Computed values

| formula | space group | system | functional | result | experiment |
|---|---|---|---|---|---|
| B3 BeSe | - | biaxially strained by -3% in the (111) plane, cell otherwise fixed | DFT-HSE06 | theoretical direct band gap 5.454 eV; hole conductivity effective mass (directional harmonic mean) 0.342 mₑ; elastic strain energy 21.92 meV/atom; mean in-plane normal stress in the tension-positive convention -7.207 GPa | unstrained BeSe (zincblende, F-43m): smallest direct gap 5.5 eV (direct gap at zone centre) |
| ordered In0.2Ga0.8P0.4As0.6 | Imm2 | biaxially strained by -4.5% in the (001) plane, cell otherwise fixed | DFT-HSE06 | theoretical direct band gap 1.958 eV; elastic strain energy 54.26 meV/atom; mean in-plane normal stress in the tension-positive convention -9.428 GPa | - |